DFT results

HSE06 (relaxed in HSE06) gives the F_O defect in amorphous InGaZnO4 with a low mass density of 5.53 g cm⁻³ (at an O site originally bonded to Ga at 1.90 Å, Zn at 2.02 Å, In at 2.11 Å, Zn at 2.12 Å) (remark: a learned potential made the glass; not checked against measurements; one site in one model) an O-vacancy filling reaction energy vs. ½F2 (q_empty = 0, q_filled = +1, EF at CBM, favorable below zero) of -4.15 eV and an O-vacancy filling reaction energy vs. ½F2 (q_empty = +2, q_filled = +1, EF at CBM, favorable below zero) of -4.13 eV.